formula; theory; remark; log10 of the forward rate constant in s⁻¹ at 200 °C; log10 of the forward rate constant in s⁻¹ at 300 °C; log10 of the forward rate constant in s⁻¹ at 400 °C; log10(k_rev/s⁻¹) at 300 °C, per site at unit coverages; log10 of the reaction probability per gas-surface collision at 300 °C
dissociation of adsorbed SiH2Cl2 into adsorbed SiHCl2 and H on Mo(321); harmonic transition-state theory on r2SCAN+rVV10//rev-vdW-DF2; "the same calculation in rev-vdW-DF2 missed its lab check on barriers; it probably has a faster way to split; the saddle is mainly another motion than the bond's breaking; further bonds break past the saddle"; 12.2; 12.4; 12.4; -14.5; 0.0